Formula & Case & Method & Result \\
\hline
transition state of the gas-phase protolysis Ti(N(CH3)2)3Cp + CH3OH → Ti(N(CH3)2)3(CH3O) + CpH & via the spin-singlet route & ωB97X-D3(BJ) & Ti-C distance (breaking bond) 2.91 Å; Ti-C Mayer bond order (breaking bond) 0.43; H-O distance (breaking bond) 1.23 Å; H-O Mayer bond order (breaking bond) 0.39; Ti-O distance (forming bond) 1.99 Å; Ti-O Mayer bond order (forming bond) 0.51 \\
the gas-phase protolysis Ti(CH3)Cl3 + HN(CH3)2 → Ti(N(CH3)2)Cl3 + CH4 & - & ωB97X-D3(BJ) & Ti-C distance (reacting bond in the first reactant) 2.01 Å; Ti-C Mayer bond order (reacting bond in the first reactant) 1.20; Hirshfeld charge on the Ti in the first reactant 0.45 e; H-N distance (reacting bond in the second reactant) 1.01 Å; H-N Mayer bond order (reacting bond in the second reactant) 0.98 \\